First-principles data

(101) surface of α-cristobalite SiO2 with 4.9 Q³ silanols/nm², band of the O-H stretch of OH bonded to Ru and Si (one mode per cell) at the reacting site after the step O-Ru(C5H5)* + H2O → O-Ru(OH)* + CpH (earlier: RuCp2 binds at O-H and loses Cp as CpH), cell area 1.6 nm²; rev-vdW-DF2 (remark: the product may have lower forms); avg. bond length (stretching bonds) 0.981 Å